Within DFT (PBEsol), GaMn5CrGe (space group Amm2) (+5.4% shear deformation between [001] and [010]) (remark: doubtful) is found to have a density of states within about 0.2 eV of the Fermi level of 1.022 states/eV per atom, a spin polarisation near the Fermi level of 24.24 %, a largest spin moment on one atom of 1.595 μB, an energy relative to the unstrained cell of 7.590 meV/atom and a shear stress of 3.894 GPa. Mo2Se3Te (space group Imm2) (-1.5% equibiaxial strain in (010)) was studied in rev-vdW-DF2, where its volume equals 21 Å³/atom.